Calculations on S substituting for Al at the Σ5 (310)[001] symmetric tilt grain boundary in CsCl-type RhAl (substituting on the most compressed Al site, one solute atom per 0.84 nm²) with r2SCAN meta-GGA (remark: not checked against measurements) yield an E$_{seg}$ relative to a substitutional site in bulk RhAl (negative if bound) of -0.74 eV.